First-principles data

crystal  case  method  remark  result
near-interface Si-O bond in monoclinic HfO2(001) on a-SiO2  0.6 Å into the amorphous SiO2 from interface 1, total charge 0, reaction: Si-O + HCl → Si-Cl + H-O  HISS  one path at one site in one model; the bonds that change differ from those named; an end point may not be fully relaxed; not checked against measurements  forward barrier 2.30 eV; reverse barrier 0.84 eV; reaction energy (final less initial state) 1.45 eV
regular Si-O bond near the interface of HfO2 on Si(001)  0.4 Å into the Si from interface 1, the upper (001) face of Si against HfO2, total charge 0, reaction: among the atoms of Si-O + HF, a step that breaks Si-O, Hf-O, O-Hf, O-H, Hf-F, Hf-O, O-Hf, Hf-O and Hf-F and forms Si-F, O-H, O-Hf, O-Hf, Hf-O, Hf-O and O-Hf  r2SCAN  one path at one site in one model; a more direct path may be much lower; may include a change elsewhere in the stack; not checked against measurements  forward barrier 2.57 eV; reverse barrier 0.28 eV
an O vacancy near the interface of GeO2 on Ge(001) (model 2)  1.5 Å into the Ge from interface 1, total charge +1, reaction: Ge-H-Ge → Ge-Ge + H on a nearby anion  r2SCAN  one path at one site in one model; not checked against measurements  forward barrier 0.84 eV
vacant O site near the junction of HfSiO4 with the (001) surface of Si  0.9 Å into the amorphous HfSiO4 from interface 1, the upper (001) face of Si against HfSiO4, total charge +1, reaction: among the atoms of Si-H-Si, a step that breaks Si-H and forms Si-Si, O-Hf and O-H  HISS  one path at one site in one model; a more direct path may be much lower; not checked against measurements  forward barrier 1.62 eV; reverse barrier 1.75 eV
Si dangling bond backed by two C and one O near the interface of SiO2 on the (001) face of 3C-SiC  0.8 Å into the 3C-SiC from interface 1, total charge 0, reaction: Si• + H2O → Si-OH + H  RPBE  one path at one site in one model; the bonds that change differ from those named; a higher saddle may be missing; more than one step, with one saddle converged; not checked against measurements  forward barrier 2.56 eV
regular Si-Si bond adjacent to the SiO2-on-relaxed-Si0.5Ge0.5(001) interface  0.7 Å into the Si0.5Ge0.5 from interface 2, total charge 0, reaction: Si-Si + H2O → Si-OH + H-Si  HISS  one path at one site in one model; not checked against measurements  forward barrier 2.10 eV; reverse barrier 1.84 eV; reaction energy (final less initial state) 0.26 eV
As DB (backed by 2 Ga) near the Al2O3/GaAs(001) interface (As-terminated GaAs)  0.7 Å into the GaAs from interface 1, the upper As-terminated (001) face of GaAs against Al2O3, total charge 0, reaction: among the atoms of As-H + H2O, a step that breaks As-H and O-H and forms As-As, Al-O and H-H  RPBE  one path at one site in one model; a more direct path may be much lower; not checked against measurements  forward barrier 0.14 eV; reverse barrier 0.93 eV
Si dangling-bond defect backed by Ge, O and Si, one each, near the interface of HfO2/SiO2 on Si0.5Ge0.5(001) strained to Si  0.7 Å into the Si0.5Ge0.5 from interface 1, the upper (001) face of Si0.5Ge0.5 against SiO2, total charge +1, reaction: Si-H + H on an anion → bare Si + H2  HSE06  one path at one site in one model; this method missed its lab check  forward barrier 0.26 eV; reverse barrier 0.22 eV; reaction energy (final less initial state) 0.04 eV
vacant O site near the junction of HfO2 with the (001) surface of Ge  0.4 Å into the amorphous HfO2 from interface 1, the upper (001) face of Ge against HfO2, total charge 0, reaction: the O vacancy + H2 → 2 H on its cations  HISS  one path at one site in one model; the bonds that change differ from those named; not checked against measurements  forward barrier 1.72 eV; reverse barrier 2.17 eV; reaction energy (final less initial state) -0.44 eV